Calculated properties

Ti₃Ag₄ in I4/mmm, tetragonal, neutral titanium-site vacancy (next to 6 Ag and 8 Ti), 35-atom cell, Ag-rich | PBEsol | formation energy: 2.6 eV
YMnSi in Pnma, orthorhombic, neutral manganese-site vacancy, 24-atom cell, from the pure elements | r2SCAN | formation energy: 1.3 eV
Ca2BiSb in R3m, neutral Bi interstitial, 32-atom cell, from the pure elements | optB88-vdW (remark: doubtful: it includes the strain energy of another functional's geometry) | formation energy: 0.8 eV
Zn₆SSe₂Te₃ in Pm, monoclinic, neutral selenium self-interstitial, 24-atom cell, from the pure elements | r2SCAN (remark: doubtful: it includes the strain energy of another functional's geometry) | formation energy: 2.0 eV
InGa5As6 in P-4m2, neutral Ga vacancy (site 3 of 3), 24-atom cell, from the pure elements | r2SCAN | formation energy: 3.7 eV
YGaSe₂ in R3̄m, rhombohedral, neutral selenium on the gallium site, 28-atom cell, from the pure elements | LDA (remark: doubtful: it includes the strain energy of another functional's geometry) | formation energy: 2.6 eV
Y₂HfZrN₄ in P2/m, monoclinic, neutral yttrium-site vacancy (site 1 of 2), 64-atom cell, from the pure elements | PBEsol (remark: doubtful) | formation energy: 3.4 eV
W2MoS5Te in P3m1, neutral Mo vacancy, 36-atom cell, from the pure elements | r2SCAN+rVV10 (remark: doubtful: it includes the strain energy of another functional's geometry) | formation energy: 6.9 eV